With RPBE//rev-vdW-DF2, we obtain for the reaction RhCp(CO)2* + O* → RhCp(CO)* + CO2* on Rh(211) (remark: a bond is so stretched that an adsorbate may be little more than its pieces; the saddle is only one stage's, and another may be higher; the barrier may be far too high, as the path may not begin at the reactant's lowest pose; DFT didn't follow the whole path) an activation energy relative to the separately adsorbed reactants of 2.01 eV.
Calculations on the reaction Ru(MeCp)* + H* → Ru* + MeCpH* on Ru(0001) (MeCpH: 1-methylcyclopentadiene) with RPBE//rev-vdW-DF2 (remark: the path may rise further; only an estimate, as no saddle converged) yield an activation energy relative to the separately adsorbed reactants of 1.92 eV.
With RPBE//rev-vdW-DF2, we obtain for the surface reaction CH3CHC(O)CCHCHC* + O* ⟶ CH3CC(O)CCHCHC* + OH* on the Ir(111) slab an activation energy relative to the separately adsorbed reactants of 1.17 eV.
Calculations on cyclo[C(CHCH)CHCHCHCH]* + O* → cyclo[C(CHC)CHCHCHCH]* + OH* on Mo(110) with rev-vdW-DF2 (remark: this method missed its lab check) yield an activation energy relative to the separately adsorbed reactants of 1.30 eV.